{"compound": "V4OF11", "space_group": "C2", "method": "r²SCAN+U", "average net Bader charge per V atom [e]": 2.20, "average net Bader charge per O atom [e]": -0.91, "average net Bader charge per F atom [e]": -0.72}
{"compound": "niobium silicide (NbSi)", "space_group": "P213, No. 198", "method": "r2SCAN", "average net Bader charge per Nb atom [e]": 0.85, "average net Bader charge per Si atom [e]": -0.85}
{"compound": "strontium palladium silver germanide (Sr3Pd2Ag2Ge4)", "space_group": "Immm, No. 71", "method": "r2SCAN", "ε2 at 3 eV excluding the intraband (Drude) term": 6.3, "ε2 at 5 eV excluding the intraband (Drude) term": 8.2}
{"compound": "ordered Ba0.5Ca0.5O2", "space_group": "P-1, No. 2", "method": "r²SCAN shifted to the HSE06 gap", "refractive index n (λ → ∞)": 1.77, "electronic part of the relative permittivity (εel)": 3.14, "n(589 nm)": 1.80, "double refraction at long wavelengths": 0.146, "birefringence (λ = 589 nm)": 0.156, "Abbe number Vd": 44}
{"compound": "CuMgMn4O8", "space_group": "P1", "method": "r²SCAN+U", "saturation magnetic polarisation Js [T]": 0.54}
{"compound": "NaNi4P3", "space_group": "P4/mmm", "method": "r2SCAN", "density of states at the Fermi level [per eV per atom]": 0.58}
{"compound": "Tl2TbErSe4", "space_group": "P2/m", "method": "r²SCAN+rVV10 shifted to the HSE06 gap", "refractive index n along [010] at λ = 589 nm": 2.93, "index of refraction for a-polarized light (589 nm)": 2.93, "RI (λ = 589 nm, ⊥ ab plane)": 3.06}
{"compound": "zinc indium selenide (Zn2In2Se5)", "space_group": "R3m, No. 160", "method": "r²SCAN with spin–orbit coupling", "SOC-induced valence-band spin splitting [meV]": 0.00, "energy separation of the spin-split conduction bands [meV]": 0.00, "spin-splitting coefficient αCB [eV Å]": 0.40}
{"compound": "lanthanum palladium selenide (La5PdSe8)", "space_group": "I-4, No. 82", "method": "r²SCAN+rVV10", "hull distance [meV per atom]": 88, "cohesive energy Ec [eV/atom]": 5.42, "volumetric mass density [g/cm^3]": 6.53}
{"compound": "Ca2LaPd2 intermetallic", "space_group": "P21/m, No. 11", "method": "r2SCAN", "ε2 at 3 eV excluding the intraband (Drude) term": 7.7, "ε2 at 5 eV excluding the intraband (Drude) term": 4.5}
{"compound": "iron iridium phosphide (FeIrP)", "space_group": "F-43m, No. 216", "method": "r2SCAN", "cell volume per atom [Å^3/atom]": 13.3}
{"compound": "Ca3Ni4Si4", "space_group": "Immm", "method": "r2SCAN", "remark": "metallic, and in good metals electrons carry most of the heat", "bulk modulus divided by modulus of rigidity": 2.02, "longitudinal sound velocity [km s⁻¹]": 6.29, "sound velocity vT (shear mode) [km s⁻¹]": 3.43, "average sound speed v_avg [km s⁻¹]": 3.83, "θD [K]": 443, "κ_min [W m⁻¹ K⁻¹]": 1.1}